Simulation summary

Task: estimate the r2SCAN+rVV10 result for intermetallic Sc4MgIn3 (001) (space group Pmma).
Answer: surface energy 1.32 J/m^2

Task: estimate the r2SCAN+rVV10 result for the (0001) surface of Mg2Al2Se4S (space group P-3m1).
Answer: surface energy 0.12 J/m^2

Q: What does r2SCAN+rVV10 give for ZnTeO4 (011) (space group P2_1/c)?
A: The surface energy is 1.16 J/m^2.

Task: estimate the DFT (r2SCAN) result for the (130) surface plane of strontium nickel arsenide SrNi5As3 (space group Cmcm) (nonmagnetic calculation).
Answer: surface energy 1.16 J/m^2